First-principles data

LDA run on As1 Ga3 In3 P4 Sb1 [Pm] (remark: doubtful: it includes the strain energy of another functional's geometry) finished: mixing energy relative to In3Ga3As5Sb and In3Ga3P5Sb in the Pm structure = 2.707 meV atom⁻¹